Task: estimate the rev-vdW-DF2 result for the band of the O-H stretch of weakly hydrogen-bonded OH bonded to Si (the lower in wavenumber of 2 such; one mode per cell) at the reacting site after the step O-Hf(C5H5)(OH)2* + H2O → O-Hf(OH)3* + CpH (earlier: HfCp(NMe2)3 binds at O-H and loses NMe2 as HNMe2, then H2O replaces the grafted group's NMe2 with OH, releasing HNMe2 (twice)) on Q³ α-cristobalite SiO$_2$(101) surface (4.9 SiOH nm⁻²) (cell covering 1.6 square nanometres) (remark: not checked against measurements; the product may have lower forms).
Answer: I$_{IR}$ per cell (E ⊥ surface) 2.0 km/mol

Task: estimate the GGA-PBEsol result for the band of the Si-O stretch of O bonded to Hf and Si (mixed with the Hf-O stretch of O bonded to Hf and Si; one mode per cell) at the reacting site before the step O-H* + O-HfCl3* → (O)2HfCl2* + HCl (earlier: HfCl4 binds at O-H and loses Cl as HCl) on OH/H-terminated Si(100)-(2×1) (one of each per dimer, all OH on the same side of the dimer row) (cell covering 1.2 square nanometres) (remark: not checked against measurements; rough, from few k-points).
Answer: integrated IR absorption intensity per cell, summed over both in-plane polarisations 490 km/mol